Zn3Hg2Se4Te (R3m), neutral vacancy on the Zn sublattice (next to 4 Se), 40-atom cell, μi = μi(pure element) by DFT (LDA) (remark: doubtful: it includes the strain energy of another functional's geometry) -> E_f 3.0 eV
BiInCs2I6 (R-3), (10-10) face, 7.7 Å thin film by BEEF-vdW -> E_vac − E_CBM 4.0 eV
Al2Mo2Ti (P4/mbm) by DFT-r2SCAN -> lattice parameter a 6.754 angstrom, cell parameter along the c axis 3.390 angstrom
Sn2CuNi (P-3m1) by MACE-MPA-0 (machine-learned potential) -> V/N 18 A^3/atom
Mn3B2 (P4/mbm), (101) face, 7.7 Å thin film by HISS -> calculated electronic band gap 0.0 eV
WCrMg6N8 (Cm) by mTASK -> conduction-band effective mass 2.32 m_e
Co3AuSn2 (P-3m1), (10-10) surface, 7.5 Å film by DFT-PBEsol -> surface energy γ 1.4 J m⁻²
Ga3AlMg4Te4Se6 (Cm) by PET-OMAD-S+D3(BJ) (machine-learned potential) -> modulus of rigidity (Hill average) 16.48 GPa, VRH-averaged elastic modulus E 44.01 GPa, highest zone-center phonon frequency of the computed cell 366.9 cm^-1, mixing energy relative to Mg2Ga2Te2Se3 and Mg2Al2Te2Se3 in the P-3m1 structure -0.318 meV per atom, ν_VRH 0.335
CaNiPN, (100) film, about 7 Å thick (on the ordered crystal's own axes) by DFT-HSE06 (remark: doubtful: this k-mesh is coarse for a metal) -> work function Φ 3.1 eV
niobium monoxide (Pm-3m), substitutional Rh on the Nb site, 8.33% Rh substitution by r2SCAN-L -> mean density of states in a window of roughly ±0.4 eV centred on EF 0.405 states/eV per atom, spin polarization ratio near the Fermi energy 0.58 %, total spin magnetic moment of the cell 1.103 μB, maximum atom-resolved spin moment 0.914 μB
NiPt3Co4 (Immm) by DFT-PBEsol -> lattice parameter a 3.603 angstrom, b-axis length 3.727 angstrom, cell parameter along the c axis 14.69 angstrom, crystal density 14.81 g/cc, average nearest-neighbor distance 2.522 angstrom, shortest interatomic distance 2.484 angstrom
calcium nickel nitride (P4_2/mmc) by MS-PBEl -> mean density of states in a window of roughly ±0.4 eV centred on EF 0.469 states/eV per atom
CrCsP2S7 (C2), substitutional N on the S site (site 4 of 4), 1 of 28 replaced by DFT-PBEsol (remark: doubtful: two programs disagree under PBEsol) -> maximum atom-resolved spin moment 2.646 μB
In6MgCa2, (10-10)-cut slab, roughly 11 angstroms thick, using the ordered phase's crystallographic axes, outermost indium atoms replaced by thallium by DFT-HSE06 -> mean density of states in a window of roughly ±0.2 eV centred on EF 0.339 states/eV per atom
Ag3Ti2 (I4/mmm) by HISS -> calculated electronic band gap 0.0 eV
CuKTe (P-6m2), (11-20) face, 15.4 Å thin film by DFT (LDA) -> E_vac − E_CBM 3.0 eV
L12 Pd3V, (111) face, 4.4 Å thin film by BEEF-vdW -> net magnetic moment μ 0.5 Bohr magnetons per atom
calcium nitride (P-3m1), (11-20) face, 7.7 Å thin film by DFT-HSE06 -> average nearest-neighbor distance 2.297 angstrom, geometric slab thickness excluding atomic radii 6.027 angstrom, shortest interatomic distance 2.280 angstrom
Cu3Fe4LuO12 (Im-3) by DFT-PBEsol -> mean density of states in a window of roughly ±0.4 eV centred on EF 0.636 states/eV per atom, spin polarization ratio near the Fermi energy -32.18 %, maximum atom-resolved spin moment 1.302 μB
TiHfSr4O8 (Cmmm) by DFT-r2SCAN (remark: doubtful) -> directional harmonic mean hole mass ⟨1/mh*⟩⁻¹ 1.549 m_e
Mo2Ta2Se7Te (Pm), neutral vacancy on the Ta sublattice (next to 4 Se and 2 Te), supercell size: 24 atoms by rVV10 -> mean density of states in a window of roughly ±0.4 eV centred on EF 0.567 states/eV per atom
Ba3Au2Ge4 (C2/m), neutral Ge-on-Au antisite, 27-atom cell, from the pure elements by DFT-r2SCAN -> E_f 0.5 eV
PtPu2 (Pnma) by DFT-PBEsol -> lattice parameter a 7.297 angstrom, b-axis length 4.107 angstrom, cell parameter along the c axis 9.225 angstrom, crystal density 16.41 g/cc, average nearest-neighbor distance 2.901 angstrom, shortest interatomic distance 2.889 angstrom
ReOF2, substitutional Mn on the Re site in a sheet, 1 of 8 replaced by DFT-PBEsol (remark: doubtful) -> work function Φ 7.1 eV